## CeFeGe2 in No. 63
HISS results
V/N: 17.4 Å^3/atom